First-principles data

| Crystal | Symmetry | System | Theory | Remark | Surface energy [J/m2] | measured |
|---|---|---|---|---|---|---|
| Sr2CuO3 | Immm | (001) surface, 19.0 Å film | PBE | doubtful | 0.61 | - |
| Mo2 N1 | R-3m | (11-20) facet, 7.3 Å thick film | PBEsol | doubtful: it includes the strain energy of another functional's geometry | 3.09 | - |
| sphalerite-type CdSe | - | (110) facet, 17.2 Å thick film | bond-order (force field) | - | 0.75 | - |
| Mg5 Pb1 | P-62m | (10-10) facet, 4.8 Å thick film | LDA | doubtful: it includes the strain energy of another functional's geometry | 0.78 | - |
| ordered Mg0.5Zn0.5Te | R3m | (11-20) facet, 8.8 Å thick film | r²SCAN+D4 | doubtful: it includes the strain energy of another functional's geometry | 0.40 | - |
| O2 Si1 | Pna21 | (010) facet, 14.2 Å thick film | r2SCAN | - | 2.16 | O2 Si1 (amorphous): mean surface energy 0.27 J/m² (surface enthalpy) |
| Ag1 Cd1 Li2 | F-43m | (100) facet, 9.2 Å thick film | PBEsol | - | 0.84 | - |
| Mo1 Ni1 P2 | P63/mmc | (10-10) facet, 11.6 Å thick film | r2SCAN | doubtful: it includes the strain energy of another functional's geometry | 1.80 | - |
| AuAg | Pmmn | (010) surface, 12.1 Å film | PBE+D3(BJ) | doubtful: it includes the strain energy of another functional's geometry | 1.56 | - |
| rutile (TiO2) | - | (001) facet, 4.5 Å thick film | WC | doubtful: it includes the strain energy of another functional's geometry | 2.11 | TiO2 (rutile, P42/mnm): mean surface energy 2.2 J/m² (calorimetry) |
| Fe2CoNi | Cmcm | (001) surface, 4.1 Å film | LDA | doubtful: it includes the strain energy of another functional's geometry | 2.52 | - |
| monoclinic HfO2 | P21/c | (010) facet, 10.4 Å thick film | SevenNet-0+D3(BJ) (machine-learned potential) | - | 2.77 | - |
| Au5 Cu1 Sn6 | P-3m1 | (10-10) facet, 7.5 Å thick film | PBE+D3(BJ) | doubtful: it includes the strain energy of another functional's geometry | 1.03 | - |
| Ga3P2As | Imm2 | (010) surface, 11.8 Å film | PET-OMat-S (machine-learned potential) | - | 0.73 | - |
| PtPdGeSi | P21/m | (010) surface, 3.6 Å film | SevenNet-0 (machine-learned potential) | - | 0.97 | - |
| Ag1 Al1 | R-3m | (11-20) facet, 5.9 Å thick film | PW91 | doubtful: it includes the strain energy of another functional's geometry | 0.76 | - |
| Mo2 Ta1 | Cmcm | (001) facet, 4.5 Å thick film | EAM (force field) | - | 2.16 | - |
| ordered K0.5Na0.5F | R-3m | (11-20) facet, 7.0 Å thick film | SevenNet-l3i5 (machine-learned potential) | - | 0.41 | - |
| Ag1 In1 Se2 | P3m1 | (11-20) facet, 6.4 Å thick film | PBEsol | - | 0.23 | - |
| Al2PAs | R3m | (11-20) surface, 9.9 Å film | LDA | - | 0.97 | - |
| ordered In0.4Ga0.6As | Imm2 | (100) facet, 4.2 Å thick film | PBE | - | 0.40 | - |
| theta-Al2O3 | C2/m | (100) surface, 17.4 Å film | r2SCAN | - | 0.80 | Al2O3 (phase not stated): mean surface energy 0.905 J/m² (polycrystal) |
| Nb1 O1 | Pm-3m | (110) facet, 6.9 Å thick film | r2SCAN | doubtful: it includes the strain energy of another functional's geometry | 2.74 | - |
| lautite (CuAsS) | - | (010) facet, 3.8 Å thick film | WC | doubtful: it includes the strain energy of another functional's geometry | 0.44 | - |
| cristobalite-type GeO2 | P41212 | (001) facet, 11.0 Å thick film | r2SCAN | doubtful: it includes the strain energy of another functional's geometry | 1.66 | - |
| matlockite (PbFCl) | P4/nmm | (100) surface, 10.2 Å film | PET-MAD-S 1.6 (machine-learned potential) | - | 0.38 | - |
| ordered PtSi0.5Ge0.5 | Pmc21 | (010) facet, 12.2 Å thick film | PET-OMAD-S (machine-learned potential) | - | 1.86 | - |
| L12 Ni3Fe | - | (111) facet, 6.0 Å thick film | LDA | doubtful: it includes the strain energy of another functional's geometry | 2.61 | - |
| O3 Sb2 | Pccn | (001) facet, 10.8 Å thick film | PBEsol | - | 0.78 | - |
| MoN | P63/mmc | (11-20) surface, 5.7 Å film | PBE | - | 2.20 | - |
| Li2TaNbO6 | Amm2 | (010) surface, 6.6 Å film | MACE-MPA-0 (machine-learned potential) | - | 0.25 | - |
| ordered In0.5Al0.5N | P3m1 | (11-20) facet, 6.6 Å thick film | PBEsol | - | 1.52 | - |